compound; symmetry; case; experiment; theory; theoretical bandgap energy [eV]
F2O3Sr4; C2/m; (010) facet, film thickness 5.4 Å; -; HSEsol; 2.56
Mg3Pd; P6_3/mmc; (11-20) facet, film thickness 6.9 Å; -; SCAN+rVV10; 0.00
NiPd3; I4/mmm; (100) facet, film thickness 7.6 Å; -; HSE06; 0.00
Ru3PtAl4; R-3m; (11-20) surface, 10.5 Å film; -; rVV10; 0.00
Mn3Ni5Pt2; Pmmm; (110) facet, film thickness 4.2 Å; -; PBEsol+DMFT; 0.00
GeSbY2; Cmcm; (001) facet, film thickness 6.1 Å; -; HSE06; 0.00
S3Zr; P2_1/m; nanosheet, 1 ML; bulk S3Zr (ZrSe3 type, P21/m): optical gap = 2.2 eV (optical absorption); HSE06@PBE; 2.18
F3Ga; R-3m; -; F3Ga (rhombohedral, R-3c): band gap = 9.6 eV; GW (G0W0@HSE06); 9.82
Ag4Cu3; I4/mmm; -; -; r2SCAN; 0.00
RuSc2Zn2; I4/mmm; (101) facet, film thickness 9.4 Å; -; HSE12s; 0.00
Sn2Te5; C2/m; -; -; SCAN; 0.59
CaPtH4; Immm; -; -; HISS; 2.24